## hydroxylated α-Al2O3(0001) (15.3 bridging OH/nm²), surface O atom (bonded to H and 2 Al, and to Sn of the adsorbate; donating 2 H bonds to O; level with the adsorbate-free surface's top heavy atom) beside intact adsorbed SnCl2, coverage 0.73 per nm²
PBEsol ΔSCF on r2SCAN+rVV10 geometries results
remark: its lab check passed, but had no case like this
O 1s binding energy (referenced to the vacuum level of the adsorbate-free surface, calibrated to one measured line): 536.07 eV
binding energy offset of the oxygen 1s photoemission peak from the substrate's own peak: 1.73 eV